crystal  symmetry  system  theory  result
Cu$_6$Ni$_6$La  C2/m  Au$_\text{Ni}$ center (12-fold site), on 1 of 12 sublattice sites  AM05  N(E) within ~0.4 eV of E$_F$ 0.797 states/eV per atom
Mg3Y2Co2  Cmmm  -  GAM  N(E) within ~0.4 eV of E$_F$ 0.955 states/eV per atom
Cu2GeS3  Imm2  Pt substituting for Ge, 1 in 5  HSE  N(E) within ~0.4 eV of E$_F$ 0.108 states/eV per atom
Bi$_4$CuTe$_7$  P-3m1  Ti$_\text{Bi}$ center (site 2 of 2), on 1 of 12 sublattice sites  r2SCAN+D3(BJ)  N(E) within ~0.4 eV of E$_F$ 0.492 states/eV per atom
Sn$_4$CuAu$_2$Co  P3m1  neutral V$_\text{Sn}$ center (next to 3 Au and 3 Cu), 32-atom simulation cell  r²SCAN  N(E) within ~0.4 eV of E$_F$ 0.517 states/eV per atom
Al$_2$Ti$_4$HfC$_3$  R3m  Nb$_\text{Hf}$ center, on 1 of 4 sublattice sites  WC  N(E) within ~0.4 eV of E$_F$ 0.354 states/eV per atom
Ir3Si  I4/mcm  Bi substituting for Si, 1 in 8  r2SCAN+rVV10  N(E) within ~0.4 eV of E$_F$ 0.517 states/eV per atom
Ge$_3$Sb$_2$SeTe$_5$  P1  Bi$_\text{Ge}$ center (site 2 of 3), on 1 of 9 sublattice sites  HSE  N(E) within ~0.4 eV of E$_F$ 0.309 states/eV per atom
Sn$_6$Nb$_6$Ca  P6/mmm  In$_\text{Sn}$ center (site 1 of 3), on 1 of 12 sublattice sites  HSE  N(E) within ~0.4 eV of E$_F$ 0.423 states/eV per atom
Sc$_4$CN  C2/m  neutral B$_\text{i}$ center, 36-atom simulation cell  HSE  N(E) within ~0.4 eV of E$_F$ 0.330 states/eV per atom
Mo$_3$Nb$_2$Hf  P4/mmm  Ti$_\text{Nb}$ center, on 1 of 8 sublattice sites  HSE  N(E) within ~0.4 eV of E$_F$ 0.945 states/eV per atom
Cu$_3$NiMg$_2$  R-3m  Zn$_\text{Mg}$ center, on 1 of 8 sublattice sites  vdW-DF3-opt2  N(E) within ~0.4 eV of E$_F$ 0.391 states/eV per atom
ZnZr$_4$N$_3$  P6$_3$/mmc  neutral Zn$_\text{i}$ center, 48-atom simulation cell  GAM  N(E) within ~0.4 eV of E$_F$ 0.324 states/eV per atom
Ba2Au2Al6Si3  I4mm  neutral Al vacancy (5-fold site), 26-atom cell  r2SCAN+SOC  N(E) within ~0.4 eV of E$_F$ 0.309 states/eV per atom
Sc$_6$GeS$_5$  C2/m  -  GGA-PBEsol  N(E) within ~0.4 eV of E$_F$ 0.432 states/eV per atom; Hill shear modulus 61.84 GPa; Young's modulus (Voigt–Reuss–Hill average) 154.6 GPa; Poisson's ratio from the Hill-averaged bulk and shear moduli 0.250; polycrystalline longitudinal sound velocity 6.845 km/s; speed of sound (shear waves, polycrystal) 3.954 km/s
AlB2-type molybdenum diboride  -  Se$_\text{B}$ center, 12.5% Se doping  GGA-PBEsol  N(E) within ~0.4 eV of E$_F$ 0.320 states/eV per atom